DFT results

crystal & case & method & remark & result \\
\hline
reaction SiH4* + Br* → SiH3* + HBr* on Si-terminated ZrSi2(021) (axes c < a < b) & - & RPBE//rev-vdW-DF2 & not checked against measurements & reaction energy at infinite separation of the adsorbed species 0.66 eV \\
decomposition of surface-bound PFO to surface-bound PO and fluorine adatom on Mo(110) & - & rev-vdW-DF2 & not checked against measurements & reaction energy at infinite separation of the adsorbed species -0.73 eV \\
reaction MoCl$_{4}$* + Si* → MoCl$_{3}$* + SiCl* on Si-terminated tetragonal MoSi$_{2}$(112) & - & rev-vdW-DF2 & this method puts whole depositions too far uphill; the surface itself rearranges & reaction energy at infinite separation of the adsorbed species -1.53 eV \\
amorphous HfO$_{2}$ surface bearing 6.7 OH groups per nm² & reaction HCOOH → O2CH* + H* (by O-H scission), cell footprint 1.19 nm² & rev-vdW-DF2//r2SCAN+rVV10 & not checked against measurements; one patch of a glass that a learned potential made; other bonds change too & ΔE$_{rxn}$ (separated reactants → adsorbed products) -1.28 eV \\